First-principles data

At the r2SCAN level, the (001) surface of TlHfF7 (space group P21) shows a surface formation energy of 0.23 J/m^2.